{"formula": "indium gallium aluminum phosphide (In4GaAlP6)", "sg": "Pm", "xc": "PBE", "a-axis length [Å]": 7.113, "unit-cell edge length b [Å]": 4.101, "c [Å]": 10.05, "crystal density [g/cm^3]": 4.199, "average distance from each atom to its closest neighbor [Å]": 2.467, "lattice parameter β (conventional cell) [deg]": 90.14}